Calculated properties

With PBE+D3(BJ), we obtain for an atomically thin sheet of CSSiZn (R3m) (2 monolayers) a mean distance to the nearest neighbour of 1.955 Å, a height between the outermost atoms of 9.088 Å and a mean spacing of the layers of 5.910 Å.